DFT results

We ran HSE06 ΔSCF on r2SCAN+rVV10 geometries on an N atom (in C9H23HfN2O; bonded to 2 C and Hf; one of 2 alike) of the adsorbed product of the step O-Hf(NEtMe)3* + iPrOH → O-Hf(NEtMe)2(OiPr)* + HNEtMe (earlier: Hf(NEtMe)4 binds at O-H and loses NEtMe as HNEtMe) on OH-terminated α-cristobalite SiO2(101) bearing 4.9 single Si–OH groups per square nanometer (coverage 0.61 per nm²) (remark: not checked against measurements; the product may have lower forms) and found that its N 1s core-electron binding energy (CEBE) relative to that of N with 2 C and one Hf as bonded neighbors in the free TEMAH molecule is -0.13 eV.
We ran PBEsol ΔSCF on r2SCAN geometries on the H-C pair (H_{i}–C_{N}) in w-AlN (charge 0, atom: N with 4 Al at 1.87 to 1.89 Å, 3.2 Å from the defect) (remark: such values missed their lab check) and found that its ΔE_B(N 1s) relative to the perfect crystal is -0.04 eV.